PBEsol predicts that Re incorporated on the Ni sublattice (Re(Ni)) in rhombohedral Ni3C (sublattice concentration 1/24) has a density of states N(E) averaged over approximately E_F ± 0.4 eV of 0.618 states/eV per atom. HISS predicts that IrSnSe4 (space group C2/m, No. 12) has a density of states N(E) averaged over approximately E_F ± 0.4 eV of 0.434 states/eV per atom. HSE06 gives InGa3Al3As7 (space group Cm, No. 8) a calculated max. energy gap near E_F of 1.095 eV and a calculated gap between the highest occupied and lowest unoccupied levels of 1.095 eV. SevenNet-l3i5 (machine-learned potential) gives Y2ZnAl (space group P4/mmm) a compression modulus of 64 GPa. r²SCAN+D3(BJ) predicts that YV4Cu3O12 (space group Im-3) has a density of states N(E) averaged over approximately E_F ± 0.4 eV of 0.348 states/eV per atom, a spin polarisation near the Fermi level of 98.67 % and a maximum spin magnetic moment on a single atom of 0.925 μ_B. r²SCAN predicts that SrCa2Ga9 (space group R-3m, No. 166) has a formation energy of -0.37 eV/atom. HSE06 predicts that a neutral vacancy on the C sublattice (V(C)) (next to 3 Mo and 1 Si) in MoSi2C3 (space group P6_3mc, No. 186) (48 atoms/cell) has a density of states N(E) averaged over approximately E_F ± 0.4 eV of 0.220 states/eV per atom. r²SCAN+D3(BJ) predicts that Mo2ReS4Se2 (space group Cm) has a V/N of 18.8 Å3/atom. HSE06 gives Pd incorporated on the Ca sublattice (Pd(Ca)) (site 1 of 2) in Ca3V2O8 (space group C2/m, No. 12) (sublattice concentration 1/12) (remark: doubtful: the cell's symmetry or starting geometry may have kept it from a lower structure) a calculated max. energy gap near E_F of 2.817 eV and a calculated gap between the highest occupied and lowest unoccupied levels of 2.817 eV. Measurements on undoped Ca3V2O8 (R3c) find an optical gap of 3.5 eV (fundamental absorption boundary, optical absorption). HSE06 predicts that the (010) surface of CaYO2Cl (space group C2/m) (5.9 Å film) has an ionisation energy of 6.00 eV. HSE06 gives Ba incorporated on the Rb sublattice (Ba(Rb)) (next to 4 Au and 2 Br) in Rb3AuBr2 (space group I4/mmm, No. 139) (sublattice concentration 1/15) (remark: doubtful: it includes the strain energy of another functional's geometry) a substitution energy E_sub of -0.26 eV. vdW-DF3-opt1 gives IrBiP (space group P2_1/c, No. 14) (remark: doubtful: it includes the strain energy of another functional's geometry) a formation energy of -0.38 eV/atom. r²SCAN predicts that In4GaAs5 (space group I-4, No. 82) has an a of 9.511 Å and a cell parameter along the c axis of 6.021 Å. r²SCAN gives Cu2InAlTe4 (space group I-4) a calculated max. energy gap near E_F of 0.953 eV and a calculated gap between the highest occupied and lowest unoccupied levels of 0.953 eV. r²SCAN predicts that Pb incorporated on the Ag sublattice (Pb(Ag)) in Ag2IrF6 (space group P-31m, No. 162) (sublattice concentration 1/6) (remark: doubtful) has a density of states N(E) averaged over approximately E_F ± 0.4 eV of 0.365 states/eV per atom. SOGGA predicts that BaSrPt2Te2 (space group Imm2, No. 44) has a Hill-averaged shear modulus G_H of 29.27 GPa, a Young's modulus (Voigt–Reuss–Hill average) of 76.85 GPa, a frequency of the highest optical mode at Γ in the computed cell of 180.2 1/cm, a ν_VRH of 0.313, a v_L (polycrystal) of 3.443 km s⁻¹ and a transverse sound velocity v_t of the polycrystalline aggregate of 1.798 km s⁻¹. r²SCAN gives In2Al2PAs3 (space group Cmm2, No. 35) a formation energy of -0.51 eV/atom. HSE06 gives Pb substituting for In (site 2 of 2) in TlIn4I5 (space group C2/m) (1 in 12) a calculated max. energy gap near E_F of 1.389 eV and a calculated gap between the highest occupied and lowest unoccupied levels of 0.000 eV. r²SCAN+SOC predicts that the (11-20) surface of TaNbC2 (space group R3m) (6.2 Å film) has a work function Φ of 3.87 eV. GFN1-xTB (tight binding) predicts that a neutral Se-on-S antisite (Se(S)) (site 7 of 7) in WMo3S7Se (space group Cm, No. 8) (24 atoms/cell) (remark: doubtful: it relaxed to a cell whose proportions differ from the given one's by over 8%) has a calculated max. energy gap near E_F of 1.180 eV and a calculated gap between the highest occupied and lowest unoccupied levels of 1.180 eV. PBEsol gives SnGeO4 (space group C2/m, No. 12) a calculated smallest direct gap of 2.277 eV. r²SCAN gives Fe6Co3Ni3Pt2 (space group Amm2, No. 38) a V/N of 12.0 Å3/atom. r²SCAN gives a (100) surface slab of Sc3PdO (approximately 9 Å thick, indexed in the ordered unit cell, with Bi on the outermost Sc sites) a work function Φ of 4.12 eV. HSE06 predicts that Ti incorporated on the Y sublattice (Ti(Y)) in Mg2YAg (space group Cmcm, No. 63) (sublattice concentration 1/8) has a density of states N(E) averaged over approximately E_F ± 0.4 eV of 0.496 states/eV per atom, a spin polarisation near the Fermi level of -1.06 % and a maximum spin magnetic moment on a single atom of 1.658 μ_B.